Computed values

NbFe2Co8 (space group C2/m) (+5.4% shear strain between [010] and [100]) was studied in PBEsol+DMFT, where its maximum PM-phase persistent d-shell moment equals 1.633 μ_B, its largest instantaneous d-shell magnetic moment equals 2.296 μ_B and its quasiparticle mass enhancement equals 2.317. Within r²SCAN, MnPt9Au2 (space group P4/mmm) is found to have a magnetic moment of 0.4 μB per atom. Fe4Ni (space group I4/m) was studied in SevenNet-l3i5 (machine-learned potential), where its B_0 equals 111 GPa. Experimentally, Fe0.8Ni0.2 (alloy, ε (hcp), P63/mmc) has a bulk modulus of 171.8 GPa (high-pressure phase, extrapolated to zero pressure, diamond-anvil XRD). IrRhZnAl (space group F-43m) was studied in SCAN (remark: doubtful), where its N(E) within ~0.4 eV of E_F equals 0.271 states/eV per atom.